Relaxed structures from a DFT study of these cases:
- Pd in place of one N atom in the top plane of the TiN(100) surface
- Pd in place of one N atom 2.1 Å below the TiN(100) surface
- Pd in place of one N atom 4.3 Å below the TiN(100) surface

They can include metastable forms, forms that only their symmetry keeps from distorting, and reference structures, such as a clean host or a free molecule. Many lattices were held, and may come from another functional. Learned potentials proposed many of the starting structures, and made any amorphous part.

A slab (47 N, 1 Pd and 48 Ti atoms), relaxed in rev-vdW-DF2 with the first 32 atoms held:
96
Lattice="8.4645 0 0 0 8.4645 0 0 0 24.1" pbc="T T F"
N 0 0 5.5
Ti 2.116 0 5.5
N 4.232 0 5.5
Ti 6.348 0 5.5
Ti 0 2.116 5.5
N 2.116 2.116 5.5
Ti 4.232 2.116 5.5
N 6.348 2.116 5.5
N 0 4.232 5.5
Ti 2.116 4.232 5.5
N 4.232 4.232 5.5
Ti 6.348 4.232 5.5
Ti 0 6.348 5.5
N 2.116 6.348 5.5
Ti 4.232 6.348 5.5
N 6.348 6.348 5.5
Ti 0 0 7.616
N 2.116 0 7.616
Ti 4.232 0 7.616
N 6.348 0 7.616
N 0 2.116 7.616
Ti 2.116 2.116 7.616
N 4.232 2.116 7.616
Ti 6.348 2.116 7.616
Ti 0 4.232 7.616
N 2.116 4.232 7.616
Ti 4.232 4.232 7.616
N 6.348 4.232 7.616
N 0 6.348 7.616
Ti 2.116 6.348 7.616
N 4.232 6.348 7.616
Ti 6.348 6.348 7.616
N 0 0 9.735
N 4.232 0 9.736
Ti 0 2.116 9.718
N 2.116 2.116 9.736
Ti 4.232 2.116 9.718
N 6.348 2.116 9.736
N 0 4.232 9.735
Ti 2.115 4.233 9.722
N 4.232 4.232 9.736
Ti 6.349 4.233 9.722
Ti 0 6.348 9.739
N 2.116 6.348 9.735
Ti 4.232 6.348 9.718
N 6.348 6.348 9.735
Ti 2.115 8.463 9.722
Ti 6.349 8.463 9.722
N 2.117 0.001 11.816
N 6.347 0.001 11.816
N 0 2.116 11.813
N 4.232 2.116 11.801
N 2.117 4.231 11.816
N 6.347 4.231 11.816
N 0 6.348 11.827
N 4.232 6.348 11.813
Ti 0 0.004 11.865
Ti 4.232 0.015 11.86
Ti 2.131 2.116 11.86
Ti 6.333 2.116 11.86
Ti 0 4.228 11.865
Ti 4.232 4.217 11.86
Ti 2.12 6.348 11.865
Ti 6.344 6.348 11.865
Ti 0 2.116 13.899
Ti 4.232 2.116 13.885
Ti 2.08 4.268 13.923
Ti 6.384 4.268 13.923
Ti 0 6.348 13.854
Ti 4.232 6.348 13.899
Ti 2.08 8.429 13.923
Ti 6.384 8.429 13.923
N 0 0.002 13.987
N 4.232 0.007 13.958
N 2.123 2.116 13.958
N 6.341 2.116 13.958
N 0 4.23 13.987
N 4.232 4.225 13.958
N 2.118 6.348 13.987
N 6.346 6.348 13.987
Ti 4.232 0.04 15.926
Ti 2.156 2.116 15.926
Ti 6.308 2.116 15.926
Ti 4.232 4.192 15.926
Ti 0 0.121 15.986
Ti 0 4.111 15.986
Ti 2.237 6.348 15.986
Ti 6.227 6.348 15.986
N 2.117 0.001 16.101
N 6.347 0.001 16.101
N 0 2.116 16.114
N 4.232 2.116 16.104
N 2.117 4.231 16.101
N 6.347 4.231 16.101
N 4.232 6.348 16.114
Pd 0 6.348 17.44

A slab (47 N, 1 Pd and 48 Ti atoms), relaxed in rev-vdW-DF2 with the first 32 atoms held:
96
Lattice="8.4645 0 0 0 8.4645 0 0 0 24.1" pbc="T T F"
N 0 0 5.5
Ti 2.116 0 5.5
N 4.232 0 5.5
Ti 6.348 0 5.5
Ti 0 2.116 5.5
N 2.116 2.116 5.5
Ti 4.232 2.116 5.5
N 6.348 2.116 5.5
N 0 4.232 5.5
Ti 2.116 4.232 5.5
N 4.232 4.232 5.5
Ti 6.348 4.232 5.5
Ti 0 6.348 5.5
N 2.116 6.348 5.5
Ti 4.232 6.348 5.5
N 6.348 6.348 5.5
Ti 0 0 7.616
N 2.116 0 7.616
Ti 4.232 0 7.616
N 6.348 0 7.616
N 0 2.116 7.616
Ti 2.116 2.116 7.616
N 4.232 2.116 7.616
Ti 6.348 2.116 7.616
Ti 0 4.232 7.616
N 2.116 4.232 7.616
Ti 4.232 4.232 7.616
N 6.348 4.232 7.616
N 0 6.348 7.616
Ti 2.116 6.348 7.616
N 4.232 6.348 7.616
Ti 6.348 6.348 7.616
N 4.234 0.001 9.741
Ti 6.348 0.011 9.722
N 8.463 0.001 9.741
N 2.116 2.116 9.732
Ti 4.243 2.116 9.722
N 6.348 2.116 9.741
Ti 8.453 2.116 9.722
Ti 2.116 4.234 9.748
N 4.234 4.231 9.741
Ti 6.348 4.221 9.722
N 8.463 4.231 9.741
Ti 0.002 6.348 9.748
N 2.116 6.349 9.709
Ti 4.23 6.348 9.748
N 6.348 6.348 9.732
Ti 2.116 8.463 9.748
Ti 2.116 6.349 11.747
N 2.116 0.001 11.833
N 6.349 0.006 11.823
Ti 2.116 2.117 11.83
N 4.238 2.116 11.823
N 8.458 2.116 11.823
N 2.116 4.231 11.833
N 6.349 4.226 11.823
N 4.234 6.349 11.833
Ti 6.349 6.348 11.83
N 8.464 6.349 11.833
Ti 6.348 2.116 11.874
Ti 0.009 4.241 11.878
Ti 4.224 4.241 11.878
Ti 0.009 8.456 11.878
Ti 4.224 8.456 11.878
Ti 2.115 0.164 13.871
Ti 2.115 4.069 13.871
Ti 4.397 6.348 13.871
Ti 8.302 6.348 13.871
N 4.235 0.002 14
Ti 6.349 0.011 13.953
N 8.462 0.003 14
N 2.116 2.116 14.009
Ti 4.243 2.116 13.953
N 6.348 2.116 13.995
Ti 8.453 2.116 13.952
N 4.235 4.23 14
Ti 6.349 4.221 13.952
N 8.462 4.23 14
N 6.349 6.348 14.009
Pd 2.118 6.349 14.586
Ti 2.117 2.117 16.04
Ti 6.347 2.116 15.981
Ti 0.04 4.272 16.003
Ti 4.191 4.275 16.002
Ti 6.349 6.349 16.04
Ti 0.041 8.425 16.003
Ti 4.19 8.422 16.002
N 6.348 0.012 16.127
N 4.244 2.116 16.127
N 8.452 2.116 16.127
N 6.348 4.22 16.127
N 2.115 0.028 16.353
N 2.115 4.204 16.356
N 4.26 6.348 16.353
N 8.437 6.348 16.356
Ti 2.11 6.345 16.84

A slab (47 N, 1 Pd and 48 Ti atoms), relaxed in rev-vdW-DF2 with the first 32 atoms held:
96
Lattice="8.4645 0 0 0 8.4645 0 0 0 24.1" pbc="T T F"
N 0 0 5.5
Ti 2.116 0 5.5
N 4.232 0 5.5
Ti 6.348 0 5.5
Ti 0 2.116 5.5
N 2.116 2.116 5.5
Ti 4.232 2.116 5.5
N 6.348 2.116 5.5
N 0 4.232 5.5
Ti 2.116 4.232 5.5
N 4.232 4.232 5.5
Ti 6.348 4.232 5.5
Ti 0 6.348 5.5
N 2.116 6.348 5.5
Ti 4.232 6.348 5.5
N 6.348 6.348 5.5
Ti 0 0 7.616
N 2.116 0 7.616
Ti 4.232 0 7.616
N 6.348 0 7.616
N 0 2.116 7.616
Ti 2.116 2.116 7.616
N 4.232 2.116 7.616
Ti 6.348 2.116 7.616
Ti 0 4.232 7.616
N 2.116 4.232 7.616
Ti 4.232 4.232 7.616
N 6.348 4.232 7.616
N 0 6.348 7.616
Ti 2.116 6.348 7.616
N 4.232 6.348 7.616
Ti 6.348 6.348 7.616
Ti 4.232 2.116 9.551
Ti 0 2.116 9.697
N 2.108 2.116 9.75
N 6.356 2.116 9.75
N 4.232 4.24 9.75
Ti 0 6.348 9.721
Ti 4.232 6.348 9.697
N 4.232 8.456 9.75
Ti 2.125 0.009 9.756
Ti 6.339 0.009 9.756
N 0 4.235 9.761
Ti 2.125 4.223 9.756
Ti 6.339 4.223 9.756
N 2.114 6.349 9.761
N 6.351 6.348 9.761
N 0 8.462 9.761
N 0 2.116 11.863
Ti 1.901 2.116 11.913
Pd 4.232 2.116 11.928
Ti 6.563 2.116 11.913
N 2.108 4.241 11.872
N 6.357 4.241 11.872
Ti 0 4.274 11.912
Ti 4.232 4.447 11.913
N 0 6.348 11.852
Ti 2.075 6.348 11.912
N 4.232 6.348 11.863
Ti 6.39 6.348 11.912
Ti 4.232 8.25 11.913
Ti 0 8.423 11.912
N 2.108 8.456 11.872
N 6.357 8.456 11.872
Ti 2.154 0.038 13.981
Ti 6.311 0.038 13.981
N 0 4.24 14.039
Ti 2.154 4.195 13.981
Ti 6.311 4.194 13.981
Ti 0 6.348 13.99
N 2.109 6.349 14.04
N 6.356 6.349 14.04
N 0 8.457 14.04
Ti 0 2.116 14.056
N 2.107 2.116 14.067
N 6.358 2.116 14.067
N 4.232 4.242 14.067
Ti 4.232 6.348 14.056
N 4.232 8.455 14.067
Ti 4.232 2.116 14.313
Ti 0 4.261 16.017
Ti 2.087 6.349 16.017
Ti 6.377 6.349 16.017
Ti 0 8.436 16.017
Ti 2.088 2.116 16.085
Ti 6.376 2.116 16.085
Ti 4.232 4.26 16.085
Ti 4.232 8.437 16.085
N 0 2.116 16.205
N 2.107 4.242 16.206
N 6.358 4.242 16.206
N 0 6.349 16.183
N 4.232 6.348 16.205
N 2.107 8.455 16.206
N 6.358 8.455 16.206
N 4.232 2.116 16.348
